crystal & system & theory & remark & result \\
\hline
elementary step Al(CH$_{3}$)F$_{2}$* + * → Al(CH$_{3}$)F* + F* on Mo(111) & - & optB88-vdW//rev-vdW-DF2 & this method puts whole depositions too far uphill & ΔE$_{r}$ (each adsorbed species calculated separately) 0.60 eV \\
elementary step BHCl$_{2}$* + * → BHCl* + Cl* on Ru(0001) & - & RPBE//rev-vdW-DF2 & not checked against measurements & ΔE$_{r}$ (each adsorbed species calculated separately) -0.70 eV \\
amorphous SiO$_{2}$ with 4.1 OH/nm² & reaction O-H* + O-SiH2(NHtBu)* → (O)2SiH2* + tBuNH2 (later ligand exchange; following O-H* + SiH2(NHtBu)2 → O-SiH2(NHtBu)* + tBuNH2; the grafted Si is bonded to one O of the surface), periodic surface cell, 1.45 nm² & ωB97M-V//r2SCAN+rVV10 & not checked against measurements; may be largely strain; one patch of a glass that a learned potential made & reaction energy including product desorption 0.80 eV; reaction energy to the adsorbed products, before desorption 0.04 eV; energy of desorption of the gaseous product 0.75 eV \\
splitting of SiCl$_{2}$(CH$_{3}$)$_{2}$* into co-products SiCl$_{2}$CH$_{3}$* and CH$_{3}$* on the (110) face of tungsten & - & r2SCAN+rVV10//rev-vdW-DF2 & not checked against measurements & ΔE$_{r}$ (each adsorbed species calculated separately) -1.79 eV \\
elementary step SiF$_{2}$* + * → SiF* + F* on Ir(111) & - & RPBE//rev-vdW-DF2 & not checked against measurements & ΔE$_{r}$ (each adsorbed species calculated separately) 1.25 eV \\
reaction TiCp2* → Ti(cyclo[CCHCHCHCH])(Cp)* + H* on Si-terminated C54-TiSi2(111) & - & rev-vdW-DF2 & this method puts whole depositions too far uphill & ΔE$_{r}$ (each adsorbed species calculated separately) -0.66 eV \\
the reaction NH2NH* → NHNH* + H* on Rh(111) precovered with 11.9 F per nm² & 1.01 nm² cell & rev-vdW-DF2 & not checked against measurements & ΔE$_{r}$ (each adsorbed species calculated separately) 1.29 eV \\